monoclinic Ru$_{2}$Y$_{3}$Zn$_{4}$ [C2/m] (+1% biaxial strain in the (001) plane) was studied in DFT-r2SCAN, where its longest Y bond length in the first coordination shell equals 3.819 Å and its lattice strain Δd/d$_{0}$ of the (001) planes equals -1.046 %.